Calculated properties

Mo2O11P2 in Pnma by r2SCAN+U -> net magnetization 0.00 μB per atom
TiBa2OF6(010) slab in Cc by r2SCAN+U+rVV10 -> E_surf 0.61 J/m2
AgYBa2O4 in P4/mmm by r2SCAN -> net magnetization 0.00 μB per atom
Co3Cr in P-6m2 by r2SCAN -> heat of formation 0.24 eV per atom
MnCuKSe3 in P21/m by r2SCAN -> crystal density 4.69 g/cc, formation energy with respect to competing phases 16 meV atom⁻¹, atomization energy per atom 3.39 eV per atom, Fermi-level density of states 0.39 per eV per atom
RhCaAs2(201) slab in Pnma by r2SCAN+rVV10 -> E_surf 1.05 J/m2
ordered Hg0.25Cd0.75S in Pmn21 by r2SCAN's bands fitted to HSE06's (with spin-orbit coupling) -> bandgap of the input band structure (HSE06 with SOC) 1.72 eV
MgCoF6 in R-3 by HSE06 -> theoretical band-gap energy 3.09 eV